Calculated properties

Calculations on the (010) surface of InGa2PSb2 (Cm) (6.4 Å film) with DFT-HSE06 yield a mean distance to the nearest neighbour of 2.491 Å, a distance between the film's outermost nuclei of 5.032 Å and a shortest distance between two atoms of 2.323 Å. Calculations on Co₂NiPd₂Si₁₀ (Immm, No. 71) with DFT-PBEsol yield an energy of formation of -0.45 eV per atom.